Calculated properties

compound  case  theory  result
rock salt-type GaN:Zn,Ti (8.33% Zn, 8.33% Ti, relative to all cations)  stress-free, Ga40Zn4Ti4N48 SQS supercell, one configuration  r2SCAN+rVV10  volume per cation site 18.85 Å³
Al0.67Sc0.33N, layered hexagonal, buckling suppressed by constraint, Ga dopant on 8.33% of cation sites  in-plane lattice fixed to that of wurtzite (0001) at 0% biaxial strain, one Al28Sc16Ga4N48 special quasirandom structure  r2SCAN+rVV10  volume per cation site 20.90 Å³; c/a ratio 1.385; mean in-plane stress (positive if tensile) -25.0 GPa
antipolar Pbca Hf0.5Zr0.5O2 co-doped with 6.25% Gd and 3.12% Ge on the cation sublattice and charge-compensated by 1.56% vacancies on the O sublattice  stress-free, Zr15Hf14Gd2GeO63 SQS supercell, one configuration  r2SCAN+rVV10  volume per cation site 33.55 Å³
Hf0.5Zr0.5O2 + 6.25 at.% Si (cation basis), orthorhombic Pbca, antipolar  epitaxially strained to the (001) plane of the polar phase at 0% biaxial strain, in its own lowest-energy orientation, single Hf15Zr15Si2O64 SQS  r2SCAN+rVV10  volume per cation site 33.54 Å³; mean in-plane stress (positive if tensile) 3.4 GPa
polar orthorhombic (Pca21) ZrO2 with Te on 12.5% of the cation sites  stress-free, one quasi-random Zr28Te4O64 cell, uniform polarization reversal with oxygen crossing the cation planes, through Pbcm  r2SCAN+rVV10  volume per cation site (at the transition state) 34.20 Å³; calculated band gap (at the transition state) 3.49 eV
HfO2:Al,Nb (6.25 and 6.25 cat%, respectively) in the monoclinic P21/c phase  epitaxially strained to the (001) plane of the polar phase at -2% biaxial strain, in its own lowest-energy orientation, single Hf28Al2Nb2O64 SQS  r2SCAN+rVV10  volume per cation site 32.92 Å³; mean in-plane stress (positive if tensile) -7.8 GPa
Y,F-codoped polar orthorhombic HfO2 (Pca2₁) with Y on 3.12% of cation sites and F on 1.56% of anion sites  fully relaxed, one Hf31YO63F SQS, lowest unconstrained polarization switching pathway found for 32 f.u.  r2SCAN+rVV10  volume per cation site (at the transition state) 33.07 Å³; calculated band gap (at the transition state) 4.99 eV
AlN, layered hexagonal, buckling suppressed by constraint, In dopant on 33.3% of cation sites  in-plane lattice fixed to that of wurtzite (0001) at 0% biaxial strain, one Al32In16N48 special quasirandom structure  r2SCAN+rVV10  volume per cation site 22.42 Å³; c/a ratio 1.520; mean in-plane stress (positive if tensile) -24.0 GPa